1. Zn2AuInSn2Te8 (C2/m): r²SCAN+rVV10 crystallographic density D_x 6.60 g cm⁻³, energy above the convex hull of competing phases 122 meV/atom, atomization energy per atom 2.84 eV/atom, DOS(E_F) 0.39 per eV per atom
2. Ir3Ga3Ge4 (Im-3m): DFT-r2SCAN crystallographic density D_x 10.79 g cm⁻³, energy above the convex hull of competing phases -15 meV/atom, atomization energy per atom 4.93 eV/atom, DOS(E_F) 0.28 per eV per atom
3. cubic Ag6O8(SO4) (F-43m, No. 216): DFT-r2SCAN crystallographic density D_x 6.03 g cm⁻³, energy above the convex hull of competing phases 163 meV/atom, atomization energy per atom 3.13 eV/atom
4. orthorhombic CsIn2SbAs (Pnma, No. 62): r²SCAN+rVV10 crystallographic density D_x 5.82 g cm⁻³, energy above the convex hull of competing phases 63 meV/atom, atomization energy per atom 2.79 eV/atom, DOS(E_F) 0.23 per eV per atom
5. Ru2FeSi (Fm-3m): DFT-r2SCAN crystallographic density D_x 9.38 g cm⁻³, energy above the convex hull of competing phases -75 meV/atom, atomization energy per atom 5.94 eV/atom, DOS(E_F) 0.51 per eV per atom
6. VCrAl2 (Fm-3m): DFT-r2SCAN crystallographic density D_x 4.45 g cm⁻³, energy above the convex hull of competing phases 1 meV/atom, atomization energy per atom 4.11 eV/atom, DOS(E_F) 0.40 per eV per atom
7. triclinic Cs8Rb2Hf5O2F30 (P-1, No. 2): r²SCAN+rVV10 crystallographic density D_x 5.34 g cm⁻³, energy above the convex hull of competing phases 113 meV/atom, atomization energy per atom 5.05 eV/atom
8. orthorhombic ZnBe3Te4 (Pmn2_1, No. 31): DFT-r2SCAN crystallographic density D_x 5.21 g cm⁻³, energy above the convex hull of competing phases 13 meV/atom, atomization energy per atom 3.22 eV/atom